First-principles data

V3Te (space group Pm-3n, cubic), (100) surface, terminated by V2Te over V
functional: r²SCAN
work function: 3.71 eV

WCaB3 (space group P21/m, monoclinic), (100) surface, terminated by a half-occupied layer of B over Ca
functional: r²SCAN
work function: 2.96 eV

Ba2IrO6 (space group P63mc), (10-10) surface, ending in half a plane of Ba over O
functional: r²SCAN
work function: 4.38 eV

Cu4YCaSi4 (space group P4/mmm, tetragonal), (103) surface, terminated by 2 Cu over 2 Si
functional: r²SCAN
work function: 3.99 eV